DFT results

Compound & Space group & Case & Method & Remark & Result \\
\hline
GaAs & F-43m & ordered alloy with C substituting for 1 of 8 Ga atoms, neutral Ga7CAs8 cell of symmetry F-43m, in shear on (111) along [11-2], other stresses relaxed & r²SCAN & - & interatomic distance of the most elongated Ga-As neighbor pair at 0% applied shear strain 2.492 angstrom; interatomic distance of the most elongated Ga-As neighbor pair at 1.4% applied shear strain 2.492 angstrom; interatomic distance of the most elongated Ga-As neighbor pair at 3.5% applied shear strain 2.493 angstrom; interatomic distance of the most elongated Ga-As neighbor pair at 7% applied shear strain 2.496 angstrom; interatomic distance of the most elongated Ga-As neighbor pair at 10.5% applied shear strain 2.501 angstrom; interatomic distance of the most elongated Ga-As neighbor pair at 14% applied shear strain 2.509 angstrom \\
intermediate local minimum on the PES of the gas-phase insertion SiH2(CH3)2 + SiH2 → CH3SiH(CH3)SiH3 & - & singlet, with both the old and the new bonds & ωB97X-D3(BJ) & - & ΔS with respect to the free reactants at 298 K and 1 bar -146.1 J/(mol K); d(Si–H) of the shorter extra bond linking the two reactants 2.03 angstrom; Si–H Mayer bond order (shorter extra bond linking the reactants) 0.20; length of the longer additional bond between the reactants (Si-H) 2.04 angstrom; Mayer BO (Si-H, longer additional reactant–reactant bond) 0.20; sum of Hirshfeld atomic charges Σq over the fragment from reactant 1 0.04 e \\
an isolated pair of neutral Co and Kr atoms & - & lowest electronic state found, head-on collision, by centre-of-mass energy & scalar-relativistic ωB97M-V & not checked against measurements & minimum internuclear distance at a collision energy of 1 eV 2.234 angstrom; minimum internuclear distance at a collision energy of 3 eV 1.861 angstrom; minimum internuclear distance at a collision energy of 10 eV 1.550 angstrom; minimum internuclear distance at a collision energy of 30 eV 1.293 angstrom; minimum internuclear distance at a collision energy of 100 eV 1.019 angstrom; minimum internuclear distance at a collision energy of 300 eV 0.801 angstrom \\
methyl-functionalized amorphous SiO2 (model of SiOCH) with 2.8 Si-CH3/nm² and 1.4 OH/nm² & - & inhibitor layer of trichloro(propyl)silane (bound by Si(nPr)Cl3 + H* → SiC3H7Cl2* + HCl), 1.45 nm² cell & optB88-vdW//r2SCAN+rVV10 & r2SCAN+rVV10 missed its lab check on layers' densities and losses; another form might fill its gaps; one patch of a glass that a learned potential made; the slab may have a lower form; this layer may not form & saturation coverage θ_sat (filled until no sites remain or further molecules gain over 0.6 eV less than the first) 0.7 molecules per nm² \\
Cu2O(100) surface bearing 5.6 bridging OH groups per nm², representing the native oxide of copper & - & reaction O-H* + Ru(PhEt)(Et-chd) → O-Ru(Et-chd)(PhEt·H)* (Ru(PhEt)(Et-chd) = (1-ethyl-1,4-cyclohexadiene)(ethylbenzene)ruthenium), 1.43 nm² cell & optB88-vdW//r2SCAN+rVV10 & r2SCAN+rVV10 missed its lab check on barriers; a lower path may exist; crowded by its periodic images & ΔE‡ (from the adsorbed state) 1.66 eV \\
monoclinic ZrO2 & P21/c & interstitial O, charge +2, C1 symmetry & r²SCAN & - & average O–O bond length over 2 bonds to the defect O 1.474 angstrom; net integrated spin magnetization 0 Bohr magnetons \\
aqueous oxidation of the Si-Si bond of SiH2(OH)-SiH2CH3 (a cluster model of carbon-doped silicon) by peracetic acid & - & 3 further explicit waters, etchant at 1 mol/L, multistep oxidation & r2SCAN-D4/SMD//B3LYP-D4 & this method missed its lab check & free energy of the pre-reaction complex with respect to the isolated reactants at 25 °C 16.2 kJ/mol; Gibbs energy change from the separated reactants to the first intermediate (adduct) at 25 °C 61.1 kJ/mol; G(INT2, adduct) − G(separated reactants) at 25 °C 34.3 kJ/mol; Gibbs energy of the third transition state relative to the separated reactants (2 Si-O bonds form, Si-Si breaks and O-O breaks, 25 °C) 35.2 kJ/mol; Gibbs energy ΔG of the post-reactive complex relative to the reactants at infinite separation (25 °C) -521.8 kJ/mol \\
bare Rh(111) & - & Cl atom (in ClSi; bonded to Si) of reacted SiH3Cl (split into ClSi (on Rh) and 3 × H (on Rh)), coverage 1.01 per nm² & PBEsol ΔSCF on r2SCAN+rVV10 geometries & not checked against measurements; other products may be lower & Cl 2p3/2 XPS chemical shift referenced to Cl bonded to Si in the free SiH3Cl molecule after addition of the adsorbate-free surface's work function -1.87 eV \\
c-Si & - & substitutional In impurity & HSE06 & - & dNN(In–Si) at q = 0 2.48 angstrom; In off-site displacement, q = 0 0.05 angstrom; dNN(In–Si) at q = -1 2.49 angstrom; In off-site displacement, q = -1 0.01 angstrom \\
W & Im-3m & step along [1-11] on the (110) surface, unreconstructed, one layer high, from the vicinal (3 2 -1) surface with terraces 6.4 Å wide, for the W atom with 8 neighbours within 3.28 Å & PBEsol & - & outward relaxation perpendicular to the vicinal surface relative to the bulk-terminated position -0.18 angstrom; average relative bond-length change Δd/d_bulk -2.6 %; centroid of the occupied d-projected DOS with respect to EF -2.22 eV \\
monoclinic HfO2 & P21/c & O monovacancy neighboring Ti incorporated on the Hf sublattice, charge -1, spin 1/2, on the O site with 3 Hf at a mean 2.08 Å, about C1 symmetry, nucleus: Hf with 6 O at 2.03 to 2.28 Å, 3.79 Å from the atom with the most spin & HSE06 & hardly checked against measurements for such a metal; the isotropic part lacks core polarization & Hf-177 isotropic HFCC -77.0 MHz; b(¹⁷⁷Hf) in A∥ = a + 2b -3.34 MHz \\
amorphous InGaZnO4 (cooled at 3 K/ps) & - & Zn atom (bonded to 4 O; 3.47 Å from the defect) at an O vacancy (charge +2; the missing O was bonded to 1 In, 1 Ga and 1 Zn; nearest metals Zn at 2.3 Å, Zn at 2.8 Å, Ga at 3.0 Å, Ga at 3.0 Å and In at 3.2 Å) & r²SCAN & such values missed their lab check; a learned potential made the glass & C_Q(⁶⁷Zn) 22.0 MHz; quadrupolar asymmetry parameter ηQ 0.55 \\